Calculated properties

Ru₃RhAl₄ in P4/mmm, P4/mmm configuration, 33% heteroatomic pairs by GGA-PBEsol -> energy relative to the Im-3m order -3.707 meV/atom